Within RPBE//rev-vdW-DF2, the reaction Ir(MeCp)(cod)* → Ir(MeCp)* + cod* on Ir(111) precovered with 5.0 O per nm² (1.61 nm² cell, cod: 1,5-cyclooctadiene) (remark: the barrier may be too high, as the path starts above the reactants' lowest state; DFT didn't follow the whole path; the reactant is unbound in this method, so this means little) is found to have an Ea from the adsorbed reactant of 3.03 eV.

H loss from cyclo[CCHCHCHCHCH]* to the surface, giving cyclo[CCCHCHCHCH]* + H*, on Rh(100) was studied in RPBE//rev-vdW-DF2, where its Ea from the adsorbed reactant equals 0.39 eV.

Within optB88-vdW//rev-vdW-DF2, Cl transfer to the surface (SiCl4* → SiCl3* + Cl*) on the Si-terminated NbSi2(10-12) slab with a preadsorbed Br layer of 6.5 atoms nm⁻² (surface cell area 1.53 nm²) (remark: the same calculation in rev-vdW-DF2 missed its lab check on clean surfaces' barriers; the surface itself rearranges; the layer rearranges into a higher form than its reference, and a lower one may exist; DFT didn't follow the whole path) is found to have an Ea from the adsorbed reactant of 2.71 eV, a TS energy vs. gas-phase reactant of 2.22 eV and a ΔETS relative to the clean surface (gas-phase reference for both) of 2.24 eV.

Within rev-vdW-DF2, CH3CH2CCHCHCHCH(ads) → CH3CH2CCHCCHCH(ads) + H(ads) on CoSi2(110) with mixed Co/Si termination (remark: this method missed its lab check) is found to have an Ea from the adsorbed reactant of 0.48 eV.

Within rev-vdW-DF2, the surface step HF_ads → F_ads + H_ads on C54-TiSi2(111) (Si-terminated) with 15.4 F per nm² preadsorbed (surface cell area 1.36 nm²) (remark: this method missed its lab check on clean surfaces' barriers; the surface itself rearranges; the layer rearranges into a lower form than its reference; the layer has a lower arrangement that the search missed; counts from the reactant's rearranged layer; may include a further rebuilding of the surface) is found to have an Ea from the adsorbed reactant of 0.60 eV.

the reaction CH2CH(CH2)NH2* → CH2CH(CH2)NH* + H* on Al-terminated NiAl(100) was studied in RPBE//rev-vdW-DF2, where its Ea from the adsorbed reactant equals 1.32 eV.

Within RPBE//rev-vdW-DF2, adsorbed HCOOH → adsorbed CHOH + adsorbed O on Ru(10-15) bearing 2.4 Me-amd ligands per nm² (1.69 nm² cell, Me-amd: N,N'-dimethylacetamidinate) (remark: the reactant is unbound in this method, so this means little) is found to have an Ea from the adsorbed reactant of 1.38 eV.

Within optB88-vdW//rev-vdW-DF2, Zn(C2H5)2(a) → Zn(C2H5)(a) + C2H5(a) on chlorine-precovered molybdenum (110) at 8.0 Cl nm⁻² (surface cell area 1.12 nm²) (remark: the same calculation in rev-vdW-DF2 missed its lab check on clean surfaces' barriers; the layer rearranges into a higher form than its reference, and a lower one may exist; the saddle has no imaginary mode on a rigid slab) is found to have an Ea from the adsorbed reactant of 0.24 eV.

Within RPBE//rev-vdW-DF2, the elementary step AlH(CH3)Cl* → AlHCl* + CH3* on RuAl(110) with mixed Al/Ru termination (remark: only an estimate, as no saddle converged) is found to have an Ea from the adsorbed reactant of 0.25 eV and a TS energy vs. gas-phase reactant of -1.86 eV.

Within r²SCAN+rVV10//rev-vdW-DF2, the reaction cyclo[CH2CH2CH2CH2CH]* → cyclo[CH2CH2CH2CHCH]* + H* on Al-terminated D023-ZrAl3(110) (remark: the same calculation in rev-vdW-DF2 missed its lab check) is found to have an Ea from the adsorbed reactant of 1.01 eV.

Within r²SCAN+rVV10//rev-vdW-DF2, the dissociation of adsorbed SiH3CH3 into adsorbed SiH2CH3 and H on Ni/Si-terminated NiSi(111) with 6.9 preadsorbed Cl atoms per nm² (surface cell area 1.16 nm²) (remark: the same calculation in rev-vdW-DF2 missed its lab check on clean surfaces' barriers; the saddle has no imaginary mode on a rigid slab; the surface itself rearranges) is found to have an Ea from the adsorbed reactant of 0.10 eV.

Within RPBE//rev-vdW-DF2, the reaction SiH4* → SiH3* + H* on Si-terminated Mo3Si(110) precovered with 6.7 I per nm² (1.35 nm² cell) (remark: an adsorbed state may be short-lived; the layer rearranges into a higher form than its reference, and a lower one may exist) is found to have an Ea from the adsorbed reactant of 1.52 eV.

the reaction CCCC(CF2)O* → CCCC(CF)O* + F* on Al/Cu-terminated θ-CuAl2(101) was studied in r²SCAN+rVV10//rev-vdW-DF2 (remark: the same calculation in rev-vdW-DF2 missed its lab check; the surface itself rearranges), where its Ea from the adsorbed reactant equals 0.30 eV.

CH2N(CH2)CH2* dissociation to CH2N(CH)CH2* + H* at the (111) surface of platinum was studied in optB88-vdW//rev-vdW-DF2 (remark: the same calculation in rev-vdW-DF2 missed its lab check), where its Ea from the adsorbed reactant equals 1.70 eV.

WF6* → WF5* + F* on tetragonal WSi2(112), Si-terminated, 3.2 N(CH3)2 nm⁻² precoverage (surface cell area 1.24 nm²) was studied in optB88-vdW//rev-vdW-DF2 (remark: the same calculation in rev-vdW-DF2 missed its lab check on clean surfaces' barriers), where its Ea from the adsorbed reactant equals 0.31 eV.

the reaction Hf(NH)Cl2* → Hf(NH)Cl* + Cl* on Hf/N-terminated HfN(100) was studied in r²SCAN+rVV10//rev-vdW-DF2 (remark: the same calculation in rev-vdW-DF2 missed its lab check), where its Ea from the adsorbed reactant equals 0.58 eV.